| compound | space group | method | remark | mixing energy relative to HfPt6Ag and ZrPt6Ag in the Cmmm structure [meV atom⁻¹] |
|---|---|---|---|---|
| HfZrPt12Ag2 | I4/mmm | SCAN+rVV10 | doubtful: it includes the strain energy of another functional's geometry | 0.251 |